amorphous InGaZnO4, O atom (bonded to 1 Ga and 2 Zn at 1.81 to 2.00 Å), defect-free, quenched sample 7 by r²SCAN with semicore states (remark: such values missed their lab check; a learned potential made the glass) → C_Q (e²qQ/h) of ¹⁷O 4.28 MHz